Within r2SCAN, the Σ5 (210)[001] symmetric tilt GB in CsCl-type NiAl with Co on Ni sites (2.73 at/nm² of solute) (remark: the solute's site lies off the boundary plane) is found to have a shortest Co–Al interatomic distance of 2.46 Å, a shortest Co–Ni interatomic distance of 2.72 Å, a Bader charge of the Co solute of -1.73 e and a GB expansion along the plane normal, referenced to the clean GB of 0.02 Å.